First-principles data

Formula & Space group & Case & Functional & Remark & Result \\
\hline
Ru4FeGa5 & P4/mmm & (110) surface, 8.4 Å film & GGA-PBEsol & - & surface energy 1.83 J/m² \\
In3AlGa2N6 & P1, no. 1 & - & HSE & doubtful: it includes the strain energy of another functional's geometry & energy of mixing from GaAl2N3 and GaIn2N3 in the Cc structure 25.60 meV/atom \\
AgNa2AsS4 & I-4, no. 82 & (100) surface plane, 10.5 Å film & r2SCAN+rVV10 & - & electron affinity 3.93 eV \\
Bi3Hf & Cmcm, no. 63 & - & GGA-PBEsol & - & volume 27.1 Å³ per atom \\
Rh3V & Pm-3m, no. 221 & tin replacing vanadium (Sn(V)), 1 in 8 & r²SCAN & - & substitution energy 0.37 eV \\
Co2AgCu3Ca4O4S4 & C222, no. 21 & - & BEEF-vdW & - & density of states within about 0.4 eV of the Fermi level 0.392 states/eV per atom; spin polarisation near the Fermi level -77.18 % \\
Zn3MgS3Se & P3m1, no. 156 & (11-20) surface plane, 7.8 Å film & r²SCAN & - & electron affinity 3.20 eV \\
GaYI & P-3m1, no. 164 & isolated sheet, 1 layer & rSCAN & - & work function 4.23 eV \\
Hg7Cd5S12 & Pm, no. 6 & - & GGA-PBEsol & - & energy of formation -0.35 eV per atom \\
SnTe3 & P4/mmm, no. 123 & (110) surface plane, 18.9 Å film & r2SCAN+rVV10 & doubtful & work function 4.46 eV \\
Ga3PdRh2Sc3 & P31m, no. 157 & neutral antisite scandium on the gallium sublattice (Sc(Ga)), 27-atom cell & HSE & - & density of states within about 0.4 eV of the Fermi level 0.497 states/eV per atom \\
YAgOSe & R-3m & - & WC & - & calculated widest gap near the Fermi level 0.637 eV; calculated gap between filled and empty levels 0.637 eV \\
W3MoS4Se2Te2 & P3m1 & neutral Mo vacancy, 48-atom cell & r2SCAN+rVV10 & doubtful: the moment doesn't fit the electron count, so bands are partly filled on this k-mesh & net spin moment of the cell 3.001 μB; largest spin moment on one atom 0.265 μB \\
Ti3Ta5Si8 & Cm, no. 8 & - & GGA-PBEsol & - & volume 14.8 Å³ per atom \\
GaNb2C MAX phase & P6_3/mmc, no. 194 & lead replacing gallium (Pb(Ga)), 1 in 8 & HSE & - & density of states within about 0.4 eV of the Fermi level 0.326 states/eV per atom \\
Ga2AgSc2 & C2/m, no. 12 & - & GGA-PBEsol & - & density of states within about 0.2 eV of the Fermi level 0.619 states/eV per atom; shear modulus (Hill average) 41.08 GPa; Young's modulus (Hill average) 107.1 GPa; Poisson's ratio (Hill average) 0.304; longitudinal speed of sound in a polycrystal 4.933 km/s; transverse speed of sound in a polycrystal 2.618 km/s \\
Ba2Pd4As3Bi & C222, no. 21 & copper replacing palladium (Cu(Pd)) (site 2 of 3), 1 in 12 & r²SCAN & - & lattice constant a 6.501 Å; lattice constant b 6.482 Å; lattice constant c 10.58 Å; mean distance from the doped site to its 4 nearest neighbours 2.564 Å; change in volume per atom -0.333 % \\
La3GeN & P4/mbm, no. 127 & (100) surface plane, 7.0 Å film & HSE & - & work function 2.52 eV \\
PtCu4 & I4/m & (001) surface, 3.7 Å film & HSE & - & density of states within about 0.2 eV of the Fermi level 0.230 states/eV per atom \\
CuYSi3 & P2/m, no. 10 & (110) surface plane, 8.4 Å film & HSE & doubtful: it includes the strain energy of another functional's geometry & surface energy 0.99 J/m² \\
half-Heusler PbPtHf & F-43m, no. 216 & (110) surface plane, 6.8 Å film & PET-MAD-S 1.6 (machine-learned potential) & - & surface energy 1.60 J/m² \\
GaAu4La2Si3 & P-4m2, no. 115 & neutral antisite lanthanum on the gold sublattice (La(Au)) (site 1 of 3), 30-atom cell, from the pure elements & GGA-PBEsol & - & defect formation energy 1.78 eV \\
Li2TlAsS4 & I-42m & Hg substituting for Li, 1 in 8 & GGA-PBEsol & - & calculated widest gap near the Fermi level 1.097 eV; calculated gap between filled and empty levels 0.000 eV \\
Rh2AgGa2 & P4/mbm & (100) surface, 10.6 Å film & HSEsol & - & calculated band gap 0.00 eV \\